DFT results

* 5-layer stack of BN in Ab Ba Ac Ba Ab stacking, anion positions in capital letters, lowest atomic plane first: optB86b-vdW (remark: not checked against measurements) interlayer distance between the facing atomic planes of layers 1 and 2 from the bottom 3.271 Å, interlayer distance between the facing atomic planes of layers 2 and 3 from the bottom 3.246 Å, interlayer distance between the facing atomic planes of layers 3 and 4 from the bottom 3.246 Å, interlayer distance between the facing atomic planes of layers 4 and 5 from the bottom 3.271 Å
* a 4-layer stack of WSe2 in AbA CaC BcB CbC stacking, sites lettered from the bottom, anions in capitals: rev-vdW-DF2 (remark: not checked against measurements) interlayer distance between the facing atomic planes of layers 1 and 2 from the bottom 3.184 Å, interlayer distance between the facing atomic planes of layers 2 and 3 from the bottom 3.184 Å, interlayer distance between the facing atomic planes of layers 3 and 4 from the bottom 3.176 Å
* a 5-layer stack of WS2 in AbA CaC BcB AbA BaB stacking, sites lettered from the bottom, anions in capitals: r2SCAN+rVV10 interlayer distance between the facing atomic planes of layers 1 and 2 from the bottom 3.128 Å, interlayer distance between the facing atomic planes of layers 2 and 3 from the bottom 3.118 Å, interlayer distance between the facing atomic planes of layers 3 and 4 from the bottom 3.118 Å, interlayer distance between the facing atomic planes of layers 4 and 5 from the bottom 3.136 Å
* 5-layer stack of MoS2 in AbA BaB CbC BaB AbA stacking, anion positions in capital letters, lowest atomic plane first: rev-vdW-DF2 (remark: not checked against measurements) interlayer distance between the facing atomic planes of layers 1 and 2 from the bottom 3.041 Å, interlayer distance between the facing atomic planes of layers 2 and 3 from the bottom 3.017 Å, interlayer distance between the facing atomic planes of layers 3 and 4 from the bottom 3.017 Å, interlayer distance between the facing atomic planes of layers 4 and 5 from the bottom 3.041 Å